Computed values

Crystal  Space group  Method  Result
C32H28Cl4CuN6O2  P-1  r2SCAN+rVV10  average QTAIM atomic volume of N 11.4 Å^3; average QTAIM atomic volume of H 6.3 Å^3; average QTAIM atomic volume of Cu 11.1 Å^3; average QTAIM atomic volume of C 10.5 Å^3; average QTAIM atomic volume of O 12.4 Å^3; average QTAIM atomic volume of Cl 31.3 Å^3
La5TaN6  C2/m, #12  r²SCAN  average QTAIM atomic volume of La 19.9 Å^3; average QTAIM atomic volume of Ta 11.1 Å^3; average QTAIM atomic volume of N 14.6 Å^3
CsAcMnSe3  Cmcm, #63  r2SCAN+rVV10  average QTAIM atomic volume of Cs 40.0 Å^3; average QTAIM atomic volume of Mn 15.4 Å^3; average QTAIM atomic volume of Ac 25.7 Å^3; average QTAIM atomic volume of Se 42.0 Å^3
K3Nb(O2)4  I-42m, #121  r²SCAN  average QTAIM atomic volume of K 19.0 Å^3; average QTAIM atomic volume of Nb 8.9 Å^3; average QTAIM atomic volume of O 14.2 Å^3
ordered Hf0.5Zr0.5Ru  Fm-3m, #225  r²SCAN  average QTAIM atomic volume of Hf 13.1 Å^3; average QTAIM atomic volume of Zr 12.8 Å^3; average QTAIM atomic volume of Ru 21.2 Å^3
Sc2RuSn2  C2/m  r²SCAN  average QTAIM atomic volume of Sc 12.5 Å^3; average QTAIM atomic volume of Ru 25.3 Å^3; average QTAIM atomic volume of Sn 28.5 Å^3
LaPtP  P63/mmc, #194  r²SCAN  average QTAIM atomic volume of La 20.4 Å^3; average QTAIM atomic volume of Pt 23.4 Å^3; average QTAIM atomic volume of P 19.9 Å^3
AmPN3  C2221, #20  r²SCAN  average QTAIM atomic volume of Am 18.0 Å^3; average QTAIM atomic volume of P 3.6 Å^3; average QTAIM atomic volume of N 14.8 Å^3
Zr4CoNiAs2  Pm, #6  r²SCAN  average QTAIM atomic volume of Zr 14.9 Å^3; average QTAIM atomic volume of Co 18.6 Å^3; average QTAIM atomic volume of Ni 18.4 Å^3; average QTAIM atomic volume of As 22.3 Å^3
CeMn2UO8  I-4, #82  r2SCAN+U  average QTAIM atomic volume of Ce 14.7 Å^3; average QTAIM atomic volume of Mn 9.3 Å^3; average QTAIM atomic volume of U 13.4 Å^3; average QTAIM atomic volume of O 12.5 Å^3
La2RhAgZn4  Amm2  r²SCAN  average QTAIM atomic volume of La 22.3 Å^3; average QTAIM atomic volume of Rh 22.2 Å^3; average QTAIM atomic volume of Ag 21.6 Å^3; average QTAIM atomic volume of Zn 18.0 Å^3
Tl5InCl6  C2/m, #12  r2SCAN+rVV10  average QTAIM atomic volume of Tl 32.0 Å^3; average QTAIM atomic volume of In 30.9 Å^3; average QTAIM atomic volume of Cl 32.4 Å^3
CsBiMo2O8  P-3  r²SCAN  average QTAIM atomic volume of Cs 36.8 Å^3; average QTAIM atomic volume of Bi 18.0 Å^3; average QTAIM atomic volume of Mo 11.8 Å^3; average QTAIM atomic volume of O 19.9 Å^3
CsBaCrO4  P21/m, #11  r2SCAN+U  average QTAIM atomic volume of Cs 37.4 Å^3; average QTAIM atomic volume of Ba 24.9 Å^3; average QTAIM atomic volume of Cr 7.7 Å^3; average QTAIM atomic volume of O 18.2 Å^3
Cs2K12Se7  P-6, #174  r2SCAN+rVV10  average QTAIM atomic volume of Cs 45.5 Å^3; average QTAIM atomic volume of K 23.6 Å^3; average QTAIM atomic volume of Se 52.3 Å^3
Ca2SiO4  C2/c, #15  r²SCAN  average QTAIM atomic volume of Ca 12.2 Å^3; average QTAIM atomic volume of Si 2.9 Å^3; average QTAIM atomic volume of O 16.8 Å^3
Sc2RuCuGa4  Amm2, #38  r²SCAN  average QTAIM atomic volume of Sc 11.5 Å^3; average QTAIM atomic volume of Ru 21.3 Å^3; average QTAIM atomic volume of Cu 16.1 Å^3; average QTAIM atomic volume of Ga 17.4 Å^3
Na4Sr2SiP4  Cc, #9  r²SCAN  average QTAIM atomic volume of Na 11.0 Å^3; average QTAIM atomic volume of Sr 19.7 Å^3; average QTAIM atomic volume of Si 10.2 Å^3; average QTAIM atomic volume of P 43.4 Å^3
La3Cu2In7  R-3m  r²SCAN  average QTAIM atomic volume of La 25.9 Å^3; average QTAIM atomic volume of Cu 17.4 Å^3; average QTAIM atomic volume of In 25.6 Å^3
Ag2HfBr6  R-3, #148  r2SCAN+rVV10  average QTAIM atomic volume of Ag 20.8 Å^3; average QTAIM atomic volume of Hf 12.5 Å^3; average QTAIM atomic volume of Br 32.8 Å^3
Y3Si2O8Cl  Pnma, #62  r²SCAN  average QTAIM atomic volume of Y 12.5 Å^3; average QTAIM atomic volume of Si 2.8 Å^3; average QTAIM atomic volume of O 14.9 Å^3; average QTAIM atomic volume of Cl 26.1 Å^3
YbPdGe2  Immm, #71  r²SCAN  average QTAIM atomic volume of Yb 16.3 Å^3; average QTAIM atomic volume of Pd 20.3 Å^3; average QTAIM atomic volume of Ge 20.3 Å^3
WAl5  P6322, #182  r²SCAN  average QTAIM atomic volume of W 33.2 Å^3; average QTAIM atomic volume of Al 11.5 Å^3
Rb3CuTe2  R-3c, #167  r2SCAN+rVV10  average QTAIM atomic volume of Rb 33.3 Å^3; average QTAIM atomic volume of Cu 31.2 Å^3; average QTAIM atomic volume of Te 61.8 Å^3
MgHf2Zr6  P-6m2  r²SCAN  average QTAIM atomic volume of Mg 11.4 Å^3; average QTAIM atomic volume of Hf 23.6 Å^3; average QTAIM atomic volume of Zr 24.8 Å^3
TbCoH6  R-3m, #166  r²SCAN  average QTAIM atomic volume of Tb 15.1 Å^3; average QTAIM atomic volume of Co 10.6 Å^3; average QTAIM atomic volume of H 5.5 Å^3
Sc3PtAu2  P4/mmm  r²SCAN  average QTAIM atomic volume of Sc 10.7 Å^3; average QTAIM atomic volume of Pt 26.5 Å^3; average QTAIM atomic volume of Au 27.2 Å^3
C13H14BrCuN3O6  P-1, #2  r2SCAN+rVV10  average QTAIM atomic volume of N 10.3 Å^3; average QTAIM atomic volume of H 4.8 Å^3; average QTAIM atomic volume of Cu 11.1 Å^3; average QTAIM atomic volume of C 9.7 Å^3; average QTAIM atomic volume of O 16.1 Å^3; average QTAIM atomic volume of Br 35.1 Å^3
C4H9NO2S  P-1, #2  r2SCAN+rVV10  average QTAIM atomic volume of C 6.9 Å^3; average QTAIM atomic volume of H 4.8 Å^3; average QTAIM atomic volume of O 15.7 Å^3; average QTAIM atomic volume of N 12.6 Å^3; average QTAIM atomic volume of S 28.3 Å^3
YPtSi  Pnma, #62  r²SCAN  average QTAIM atomic volume of Y 14.3 Å^3; average QTAIM atomic volume of Pt 25.3 Å^3; average QTAIM atomic volume of Si 16.2 Å^3
Ba3LaNb2O9  P-3m1  r²SCAN  average QTAIM atomic volume of Ba 23.6 Å^3; average QTAIM atomic volume of La 17.6 Å^3; average QTAIM atomic volume of Nb 9.4 Å^3; average QTAIM atomic volume of O 14.1 Å^3
Bi(TeO3)F  P21/m, #11  r²SCAN  average QTAIM atomic volume of Bi 19.1 Å^3; average QTAIM atomic volume of Te 24.1 Å^3; average QTAIM atomic volume of O 17.1 Å^3; average QTAIM atomic volume of F 17.2 Å^3